| Crystal | Space group | System | Method | Remark | Result |
|---|---|---|---|---|---|
| amorphous InGaZnO4 | - | Ga atom (neighbours O at 1.82, 1.82, 1.87 and 1.89 Å; nearest metal Ga at 2.93 Å; 2.61 Å from the defect) at interstitial H (charge +1; as a hydroxyl; nearest metals Ga at 2.4 Å, Zn at 2.6 Å, Ga at 2.6 Å, Ga at 3.1 Å and Zn at 3.1 Å) | HSE06 ΔSCF on r2SCAN geometries | not checked against measurements; a learned potential made the glass; without the cell's charged background, about 0.2 eV higher per unit of positive charge | Ga 2p binding energy relative to the average for gallium in the defect-free film 0.51 eV |
| amorphous In-Ga-Zn oxide (In:Ga:Zn = 1:3:2) | - | Ga atom (neighbours O at 1.87, 1.88 and 1.89 Å; H at 1.56 Å; nearest metal Ga at 2.97 Å; 1.56 Å from the defect) at an O vacancy holding one H (charge +1; as H on metal; the missing O was bonded to 1 In, 1 Ga and 2 Zn; nearest metals Ga at 1.7 Å, Zn at 2.1 Å, Zn at 2.3 Å, In at 2.8 Å and Ga at 3.5 Å) | r2SCAN ΔSCF | not checked against measurements; a learned potential made the glass; without the cell's charged background, about 0.2 eV higher per unit of positive charge | Ga 2p binding energy relative to the average for gallium in the defect-free film 0.71 eV |
| beta-Ga2O3 | C2/m | interstitial H next to interstitial O, charge -1, atom: Ga with 5 O at 1.88 to 1.94 Å, 1.9 Å from the defect | PBEsol ΔSCF on r2SCAN geometries | such values missed their lab check, which had only other elements | Ga 2p core-level shift relative to the same site in the perfect crystal -0.81 eV; ΔEB(Ga 2p) relative to the perfect-crystal Ga site average -0.74 eV |
| amorphous In-Ga-Zn-O (In:Ga:Zn = 4:2:3) | - | Ga atom (neighbours O at 1.79, 1.93, 1.99, 2.00 and 2.02 Å; nearest metal Ga at 2.92 Å), undefected host, quenched structure no. 4 | r2SCAN ΔSCF | not checked against measurements; a learned potential made the glass | Ga 2p binding energy relative to the average for gallium in the defect-free film -0.40 eV |